According to harmonic transition-state theory on r²SCAN+rVV10//rev-vdW-DF2, *MoO2Cl2 → *MoOCl2 + *O on NH*-precovered Mo(110), 10.7 NH* nm⁻² (in-plane cell area 1.12 nm²) (remark: the same calculation in rev-vdW-DF2 missed its lab check on clean surfaces' barriers; the layer rearranges into a higher form than its reference, and a lower one may exist; may be too fast, as any rise to the separated fragments isn't counted) has a log₁₀ of the forward rate constant kf (s⁻¹) at 200 °C of 3.6, a log₁₀ of the forward rate constant kf (s⁻¹) at 300 °C of 5.3, a log₁₀ of the forward rate constant kf (s⁻¹) at 400 °C of 6.5 and a common logarithm of the reaction probability per surface collision from the gas phase at 300 °C, layer blocking not included of 0.0.
According to harmonic transition-state theory on rev-vdW-DF2, the surface reaction CH2CHCHCH2(ads) + O(ads) → CH2CHCHCH(ads) + OH(ads) on Ru(10-15) (remark: this method missed its lab check on barriers) has a 200 °C forward rate constant per site at unit coverages, log10(k/s⁻¹) of -5.2, a 300 °C forward rate constant per site at unit coverages, log10(k/s⁻¹) of -2.0, a 400 °C forward rate constant per site at unit coverages, log10(k/s⁻¹) of 0.1 and a log10 of the backward rate constant in site⁻¹ s⁻¹ at 300 °C and unit coverages of 2.8.